First-principles data

r2SCAN+D3(BJ) predicts that ZnN2F2 (C2/m, No. 12) (at 2 GPa) has a lowest zone-center optical phonon frequency (negative if imaginary) of 78.92 cm^-1.

RS-DDH predicts that Rb5HBr3F (Cm) has a calculated bandgap of 6.06 eV.

DFT-PBEsol predicts that Hf4AuN2S (P-6m2, No. 187) has a density of states N(E) averaged over approximately E_F ± 0.2 eV of 0.400 states/eV per atom, a Voigt–Reuss–Hill shear modulus of 102.3 GPa, an aggregate Young's modulus Y (VRH) of 262.2 GPa, an elastic stiffness constant C11 of 312.5 GPa, an elastic stiffness constant C12 of 129.3 GPa and an elastic stiffness constant C13 of 142.7 GPa.

PET-OMAD-S (machine-learned potential) predicts that CaMgPb (Pnma, No. 62) has a volume of 27.2 A^3/atom.

rSCAN gives RbNaMgCl4 (I4mm, No. 107) a calculated bandgap of 5.26 eV.

PBEsol on HSE06 bands + spin-orbit coupling gives MgGa2GeN4 (Pm, No. 6) a 300 K electron mobility averaged over x, y and z of 1060 cm2/V·s and an orientation-averaged mobility of holes at 300 K of 18.40 cm2/V·s.

DFT-HSE06 gives FrBaF3 (R3c, No. 161) a lowest zone-center optical phonon frequency (negative if imaginary) of 26.80 cm^-1.

rVV10 gives ZrTi2Se6 (R-3, No. 148) a compression modulus of 37 GPa.

r2SCAN+D3(BJ) gives Ca3AsBr3 (Pm-3m, No. 221) a formation energy of -2.19 eV per atom.

DFT-r2SCAN predicts that Rb2NaGaI4 (P2/m, No. 10) (at 1 GPa) has a volume of 39.9 A^3/atom.

DFT-PBEsol gives Rb6Te2SeS (P3, No. 143) a volume of 39.8 A^3/atom.

WC predicts that PdAg3 (Pm-3m, No. 221) has a formation energy of -0.05 eV per atom.

DFT-r2SCAN predicts that TaNb2MoCo2 (Fmm2, No. 42) has a density of states N(E) averaged over approximately E_F ± 0.2 eV of 0.879 states/eV per atom, a direction-averaged ω_p of 3.046 eV and a ρ_0λ averaged over transport directions of 14.90 10⁻¹⁶ Ω m².

WC predicts that TaNbCo2Si2 (P-4m2) (-1.5% biaxial strain in the (001) plane) has a calculated bandgap of 0.96 eV.

DFT-PBEsol gives MoAg2 (R-3m, No. 166) a compression modulus of 167 GPa.

GFN1-xTB (tight binding) predicts that InGaAl4P2As4 (Cm, No. 8) (biaxial ε_∥ = +1%, (100) plane) has a volume of 22.6 A^3/atom.

r2SCAN+SOC predicts that InSn (P4/mmm, No. 123) ([100] axis strained uniaxially by -1%) has a density of states N(E) averaged over approximately E_F ± 0.2 eV of 0.485 states/eV per atom and a ⟨v_F⟩ of 11.71 10⁵ m/s.

HISS predicts that LiCo2GaO4 (I-42m, No. 121) (remark: not the ground state) has an electron band mass of 0.38 m0.

HISS predicts that AuNi2Zn (I-4m2, No. 119) (at the lattice parameters of AuCu2Zn) has a calculated bandgap of 0.00 eV.

DFT-PBEsol gives PtRh3 (Pm-3m, No. 221) a lowest zone-center optical phonon frequency (negative if imaginary) of 162.7 cm^-1, an electron-phonon interaction constant lambda of 0.390 and an average distance an electron travels between collisions at 300 K of 6.785 nm.

PBEsol+DMFT predicts that Cs2SrMnBr6 (P-3m1, No. 164) has a calculated bandgap of 4.34 eV.

MS-PBEl predicts that Nb4Pt (Fmmm, No. 69) has a calculated bandgap of 0.00 eV.

DFT-r2SCAN predicts that Lu2Ga (I4/mmm, No. 139) has an electron-phonon resistivity at 300 K of 38.5 uOhm cm.

HSE06+D3 predicts that TeP2O6F2 (P-3, No. 147) (biaxial ε_∥ = -1%, (0001) plane) (remark: without LO-TO splitting) has a top zone-centre optical mode of 1090 cm^-1.